crystal & method & length of the longest Si-C bond within the adsorbed species [Å] \\
\hline
Si(CH3)2(OC(CH3)(CHC(CH3)(O)))* on Ir(111) & rev-vdW-DF2 & 1.89 \\